Computed values

At the PBEsol level, the band of the torsion of OH bonded to Si (one mode per cell) at the reacting site after the step O-SiMe3* + Sn(NMe2)4 → O-Sn(NMe2)3* + SiMe3(NMe2) (earlier: SiMe3(NMe2) binds at O-H and loses NMe2 as HNMe2) on α-cristobalite SiO2(101) with 4.9 single silanols per nm² (1.6 nm² cell) (remark: such values missed their lab check in r2SCAN+rVV10; the product may have lower forms) shows a ν̃_harm of 880 cm^-1.